DFT results

HSE predicts that tetragonal lutetium oxide bromide [P4/nmm, no. 129] has a calculated band gap of 5.5 eV.